First-principles data

- clean tungsten (110) surface, inhibitor layer of hexamethyldisilazane (bound by SiMe3(NHSiMe3) → Si2C6H18N* + ½ H2), 1.48 nm² supercell: RPBE//r2SCAN+rVV10 (remark: r2SCAN+rVV10 missed its lab check on layers' densities and losses) incremental reaction energy per molecule from 0 to 0.7 molecules per nm² 0.68 eV, incremental reaction energy per molecule from 0.7 to 1.3 molecules per nm² 1.31 eV
- clean molybdenum (110) surface, inhibitor layer of imidazole (bound by imidazole → C3H3N2* + ½ H2), 1.54 nm² supercell: rev-vdW-DF2//r2SCAN+rVV10 (remark: r2SCAN+rVV10 missed its lab check on layers' densities and losses) incremental reaction energy per molecule from 0 to 0.7 molecules per nm² -2.32 eV, incremental reaction energy per molecule from 0.7 to 1.3 molecules per nm² -2.20 eV, incremental reaction energy per molecule from 1.3 to 2 molecules per nm² -2.16 eV, incremental reaction energy per molecule from 2 to 2.6 molecules per nm² -2.07 eV, incremental reaction energy per molecule from 2.6 to 3.3 molecules per nm² -1.84 eV, incremental reaction energy per molecule from 3.3 to 3.9 molecules per nm² -1.83 eV